LAK on r2SCAN geometries gives a Ga atom (bonded to 4 O; 3.29 Å from the defect) at an O vacancy holding one H (charge -1; as H on metal; the missing O was bonded to 2 In and 2 Ga; nearest metals In at 1.5 Å, Zn at 1.7 Å, In at 2.3 Å, Ga at 2.8 Å and Ga at 3.7 Å) in amorphous In-Ga-Zn oxide (In:Ga:Zn = 4:2:3) (remark: such values missed their lab check; a learned potential made the glass; metals trap two of the electrons, and in HSE06 such forms are almost never as stable as charge +1) a nuclear quadrupole coupling constant C_Q of ⁷¹Ga of -5.7 MHz.
HSE06 on r2SCAN geometries predicts that a Ga atom (bonded to 4 O; 3.51 Å from the defect) at interstitial H (charge -1; as H on metal; nearest metals Zn at 1.6 Å, Ga at 2.0 Å, Zn at 3.0 Å, Zn at 3.1 Å and In at 3.2 Å) in amorphous InGaZnO4 of low density (5.53 g/cm³) (remark: such values missed their lab check; a learned potential made the glass; usually not the lowest form at this charge) has a nuclear quadrupole coupling constant C_Q of ⁷¹Ga of -16.5 MHz.
HSE06 on r2SCAN geometries gives a Ga atom (with a share of the trapped electrons; neighbours O at 1.91, 1.94 and 2.02 Å; nearest metal Zn at 2.48 Å; 1.62 Å from the defect) at an O vacancy (charge 0; the missing O was bonded to 1 Ga and 2 Zn; nearest metals Ga at 1.6 Å, Zn at 1.6 Å, Zn at 2.8 Å, Zn at 3.0 Å and Zn at 3.3 Å) in amorphous phase of In-Ga-Zn-O with 2:1:1 cation stoichiometry (remark: such values missed their lab check; a learned potential made the glass) a nuclear quadrupole coupling constant C_Q of ⁷¹Ga of -26.5 MHz and an asymmetry parameter of the nuclear quadrupole interaction of 0.84.
r2SCAN with semicore states gives a Ga atom (bonded to 4 O at 1.82 to 1.92 Å) in amorphous phase of In-Ga-Zn-O with 1:3:2 cation stoichiometry (defect-free, quenched sample 7) (remark: such values missed their lab check; a learned potential made the glass) a nuclear quadrupole coupling constant C_Q of ⁷¹Ga of 22.2 MHz.
LAK on r2SCAN geometries gives a Ga atom (bonded to 4 O; 3.14 Å from the defect) at an O vacancy (charge +2; the missing O was bonded to 2 In and 1 Ga; nearest metals Ga at 2.2 Å, In at 2.5 Å, In at 2.6 Å, Ga at 3.1 Å and In at 3.4 Å) in amorphous phase of In-Ga-Zn-O with 1:4:1 cation stoichiometry (remark: such values missed their lab check; a learned potential made the glass) a nuclear quadrupole coupling constant C_Q of ⁷¹Ga of 28.7 MHz.
HSE06 on r2SCAN geometries predicts that a Ga atom (bonded to 4 O; 3.69 Å from the defect) at an O vacancy (charge +2; the missing O was bonded to 3 Ga; nearest metals Ga at 2.3 Å, Ga at 2.3 Å, Ga at 2.6 Å, Ga at 2.8 Å and Ga at 3.5 Å) in non-crystalline Ga-Zn oxide of metal composition Ga:Zn = 5:1 (remark: such values missed their lab check; a learned potential made the glass) has a nuclear quadrupole coupling constant C_Q of ⁷¹Ga of 8.1 MHz.
HSE06 on r2SCAN geometries predicts that a Ga atom (bonded to 4 O; 3.00 Å from the defect) at an O vacancy holding one H (charge -1; as H on metal; the missing O was bonded to 3 Ga; nearest metals Ga at 1.6 Å, In at 1.8 Å, Ga at 2.1 Å, Ga at 3.1 Å and Ga at 3.4 Å) in non-crystalline In-Ga oxide of metal composition In:Ga = 1:5 (remark: such values missed their lab check; a learned potential made the glass; metals trap two of the electrons, and in HSE06 such forms are almost never as stable as charge +1) has a nuclear quadrupole coupling constant C_Q of ⁷¹Ga of -20.5 MHz.
HSE06 on r2SCAN geometries gives a Ga atom (bonded to 5 O; to 4 O without the defect; 3.45 Å from the defect) at interstitial H (charge -1; as a hydroxyl; nearest metals Zn at 2.5 Å, Zn at 2.6 Å, In at 2.7 Å, In at 2.9 Å and Zn at 2.9 Å) in amorphous phase of In-Ga-Zn-O with 2:1:3 cation stoichiometry (remark: such values missed their lab check; a learned potential made the glass; it may ionize in a larger cell; metals trap two of the electrons, and in HSE06 such forms are almost never as stable as charge +1) a nuclear quadrupole coupling constant C_Q of ⁷¹Ga of -19.6 MHz.